{"compound": "antiparallel bilayer of GaSe-type AlS on GaS in AbbA BaaB stacking", "system": "stacking notation starts at the bottom, capitals mark anions, common in-plane lattice imposed on the layers", "method": "rev-vdW-DF2", "remark": "not checked against measurements", "interlayer gap Δz between the interfacial atomic planes [angstrom]": 3.173, "potential step (top vacuum minus bottom vacuum) [mV]": 17.1, "interlayer shear mode (SM) frequency for rigid layers [cm⁻¹]": 17.8, "interlayer breathing frequency ω_LB in the rigid-layer model [cm⁻¹]": 36.6}
{"compound": "dysprosium oxide Dy₂O₃", "space_group": "Ia3̄, cubic", "system": "ruthenium substituting for dysprosium, Wyckoff 8a site, 6-fold coordinated by O, mean neighbour distance 2.28 Å", "method": "HSE06", "zero-phonon line for hole capture in charge state 0 [eV]": 2.90, "lattice relaxation energy for hole capture by the 0 charge state [eV]": 0.91, "⟨ħω⟩ (h⁺ capture, initial q = 0) [meV]": 65, "lower bound on the HR factor for hole capture at charge 0": 14.0, "classical activation barrier to radiationless hole capture at a centre of charge 0 [eV]": 1.08, "E_em (radiative h⁺ capture, initial charge 0) [eV]": 1.99}
{"compound": "ZrCp(NMe2)3 adsorbed on bare wurtzite ZnO(10-10)", "system": "coverage 0.54 per nm², intact", "method": "r²SCAN+rVV10", "remark": "not checked against measurements; partly dissociated, with a bond stretched by over 18%", "adsorption energy (negative if bound) [eV]": -3.18}
{"compound": "(2×1)-reconstructed Si₀.₅Ge₀.₅(100) surface with every dimer atom capped by a single Cl", "system": "one impact of a neutral 25 eV Xe atom, normal incidence, aimed 0.1 Å from the highest Si atom, on a line passing 0.64 Å from an Cl 1.9 Å above the top and 0.10 Å from an Si at the top, slab at 0 K, at the moment of greatest force on the projectile", "method": "r²SCAN molecular dynamics", "remark": "one trajectory, not a mean", "force on the incident particle [eV/Å]": 17.0, "instantaneous distance of the projectile from the nearest chlorine atom [angstrom]": 2.11, "depth of the projectile relative to the highest host atom (positive below, negative above) [angstrom]": -3.53, "E_kin of the projectile [eV]": 14.33}
{"compound": "Al-Sc compound Al₃Sc", "space_group": "Pm3̄m, cubic", "system": "L1₂, sheared along [110] on (001), normal and other shear stresses relaxed", "method": "r²SCAN", "ε_⊥ (normal to the slip plane) at shear strain γ = 21% [%]": 5.7}
{"compound": "V_As with 2 H added near the interface of Al₂O₃ on As-terminated In₀.₅Ga₀.₅As(001)", "system": "1.1 Å into the In₀.₅Ga₀.₅As from its upper (001) interface with Al₂O₃, arsenic-terminated (interface 1)", "method": "HSE06", "remark": "one site in one model; the passivant doesn't stay bonded at the defect; its depth differs with its charge; this method missed its lab check", "isotropic hyperfine coupling constant A_iso of the 115In nucleus with the most spin density, charge state +4 [MHz]": 2824.5}
{"compound": "the gas-phase ligand exchange MoI4 + Zn(C2H5)2 → Mo(C2H5)I3 + Zn(C2H5)I", "method": "transition-state theory with Eckart tunneling on ωB97M-V//ωB97X-D3(BJ)", "remark": "not checked against measurements; overstated, as the saddle lies below the reactants", "log10(k_∞/k_coll) at 100 °C": -4.7, "log10(k_∞/k_coll) at 200 °C": -5.1, "log10(k_∞/k_coll) at 300 °C": -5.3, "log10(k_∞/k_coll) at 400 °C": -5.4}
{"compound": "Q³ α-cristobalite SiO₂(101) surface (4.9 SiOH nm⁻²)", "system": "band of the antisymmetric Si-O stretch of O bonded to two Si (2 modes per cell) at the reacting site after the step O-H* + SiPh(OMe)3 → O-SiPh(OMe)2* + MeOH, cell area 1.6 nm²", "method": "PBEsol", "remark": "another conformer than in r2SCAN+rVV10; the product may have lower forms", "mean length of the bonds involved in the stretch [angstrom]": 1.622}
{"compound": "titanium oxide TiO₂", "space_group": "P4₂/mnm, tetragonal", "system": "rutile-type, pulled along [110] with all other stress components at zero", "method": "r²SCAN", "remark": "past the first instability in r2SCAN", "elastic strain energy per atom under a tensile strain of 1% [meV per atom]": 1.4, "elastic strain energy per atom under a tensile strain of 2.5% [meV per atom]": 8.2, "elastic strain energy per atom under a tensile strain of 5% [meV per atom]": 30.5, "elastic strain energy per atom under a tensile strain of 7.5% [meV per atom]": 63.8, "elastic strain energy per atom under a tensile strain of 10% [meV per atom]": 105.0, "elastic strain energy per atom under a tensile strain of 12.5% [meV per atom]": 150.9}
{"compound": "AlN(101̄0) with one NH₂ on each top Al and one H on each top N, after 2.2 NH₂ per nm² are replaced by Br", "system": "reaction NH2(surface) + HBr(g) → Br(surface) + NH3(g), 0.93 nm² surface cell", "method": "RPBE//r²SCAN+rVV10", "remark": "not checked against measurements", "integral reaction energy at this coverage, averaged from zero coverage [eV]": -0.83, "average reaction energy from 1.1 per nm² to this coverage [eV]": -0.81}
{"compound": "ZnSe (F-43m) at 6.25% Al occupancy of the Zn site (1.4×10²¹ Al atoms per cm³)", "system": "neutral dopants arranged periodically, fixed undoped r2SCAN cell, without spin-orbit interaction", "method": "r²SCAN", "remark": "not checked against measurements", "cell volume times rms matrix element of the dopant potential between conduction states separated by 1.11 Å⁻¹ and lying 1.25 eV from the band edge [eV Å³]": 8}
{"compound": "Ge dangling bond backed by two Si and one Ge near the interface of SiO₂ on relaxed Si₀.₇₅Ge₀.₂₅(001)", "system": "0.9 Å into the Si0.75Ge0.25 from interface 1, total charge 0, reaction: Ge-H → bare Ge + H in a nearby bond", "method": "RPBE", "remark": "one path at one site in one model; the products have a lower arrangement; the same calculation in HSE06 missed its lab check", "E_TS − E_FS [eV]": 0.19, "ΔE_rxn [eV]": 1.70}